First-principles data

We ran DFT (PBE) on hafnium zirconium titanium nitride (HfZr$_{2}$TiN$_{4}$) [#25] and found that its longest Ti–X distance (X = first-shell neighbor) is 2.217 Å.
We ran DFT (PBEsol) on SrPbHfTiO6 [Pmmm] and found that its longest Ti–X distance (X = first-shell neighbor) is 2.015 Å.
When Hf3TiO8 [Immm] (+3% uniaxial strain along [100]) is calculated with DFT (PBEsol), the longest Ti–X distance (X = first-shell neighbor) is 1.996 Å and the strain averaged over the two transverse directions is -0.964 %.
When O$_{2}$Ti(B) [#12] (biaxial ε$_{∥}$ = -1.5%, (001) plane) is calculated with DFT-LDA, the longest Ti–X distance (X = first-shell neighbor) is 2.110 Å and the strain along the (001) plane normal is 1.206 %.
We ran DFT (PBEsol) on hafnium titanium silicide (HfTi$_{2}$Si$_{3}$) [#65] and found that its longest Ti–X distance (X = first-shell neighbor) is 2.840 Å.
When S$_{4}$Se$_{4}$Sn$_{3}$Ti [#8] (+3% uniaxial strain parallel to [100]) is calculated with r2SCAN meta-GGA, the longest Ti–X distance (X = first-shell neighbor) is 2.695 Å and the strain averaged over the two transverse directions is -0.723 %.
When zirconium titanium nitride (Zr$_{2}$TiN$_{3}$) [#11] (biaxial ε$_{∥}$ = +2%, (010) plane) is calculated with DFT (PBEsol), the longest Ti–X distance (X = first-shell neighbor) is 2.272 Å and the strain along the (010) plane normal is -1.345 %.
When hafnium titanium nitride (HfTiN$_{2}$) [#59] (biaxial ε$_{∥}$ = +3%, (001) plane) is calculated with DFT (PBEsol), the longest Ti–X distance (X = first-shell neighbor) is 2.251 Å and the strain along the (001) plane normal is -1.846 %.
When NbWTi2O8 [Immm] (+1.5% uniaxial strain parallel to [100]) is calculated with r2SCAN meta-GGA, the longest Ti–X distance (X = first-shell neighbor) is 1.995 Å and the strain averaged over the two transverse directions is -0.472 %.
We ran DFT (PBE) on CMo$_{5}$N$_{7}$Ti$_{3}$ [#8] (biaxial ε$_{∥}$ = +2.4%, (010) plane) and found that its longest Ti–X distance (X = first-shell neighbor) is 2.229 Å and its strain along the (010) plane normal is -1.577 %.
When NbO$_{6}$SbTi [#2] is calculated with r2SCAN meta-GGA, the longest Ti–X distance (X = first-shell neighbor) is 2.179 Å.
We ran DFT (PBE) on hafnium zirconium titanium nitride (Hf$_{3}$Zr$_{2}$TiN$_{6}$) [#8] (+0.5% uniaxial strain parallel to [100]) and found that its longest Ti–X distance (X = first-shell neighbor) is 2.307 Å and its strain averaged over the two transverse directions is -0.099 %.
When N$_{4}$OSSi$_{2}$Ti$_{2}$ [#8] (biaxial ε$_{∥}$ = -1.5%, (001) plane) is calculated with DFT (PBE), the longest Ti–X distance (X = first-shell neighbor) is 2.255 Å and the strain along the (001) plane normal is 0.249 %.
When tungsten titanium oxide (WTiO$_{4}$) [#12] (biaxial ε$_{∥}$ = -1%, (001) plane) is calculated with DFT (PBE), the longest Ti–X distance (X = first-shell neighbor) is 1.974 Å and the strain along the (001) plane normal is 0.546 %.
When CaO$_{5}$PbSTi$_{2}$ [#38] (under 5 GPa pressure) is calculated with DFT (PBE), the longest Ti–X distance (X = first-shell neighbor) is 1.933 Å and the volume change is -5.353 %.
When zirconium niobium titanium silicide (Zr$_{3}$NbTi$_{4}$Si$_{8}$) [#25] (biaxial ε$_{∥}$ = +0.8%, (010) plane) is calculated with DFT (PBE), the longest Ti–X distance (X = first-shell neighbor) is 3.010 Å and the strain along the (010) plane normal is -0.787 %.